{"compound": "Re3Ni", "system": "(0001)-oriented slab, ~9 Å thick", "method": "GGA-PBE", "density of states within about 0.2 eV of the Fermi energy [states/eV per atom]": 0.622}
{"compound": "TiTaRu2(100) surface", "space_group": "Pmma, orthorhombic", "system": "6.7-Å-thick slab", "method": "GGA-PBE", "remark": "doubtful", "density of states within about 0.2 eV of the Fermi energy [states/eV per atom]": 0.893}
{"compound": "TaNbCN", "space_group": "Imm2", "system": "(100) surface, 6.0 Å film", "method": "GGA-PBE", "density of states within about 0.2 eV of the Fermi energy [states/eV per atom]": 0.624}
{"compound": "Al(111) surface", "system": "11.7-Å-thick slab", "method": "GGA-PBEsol", "density of states within about 0.2 eV of the Fermi energy [states/eV per atom]": 0.476}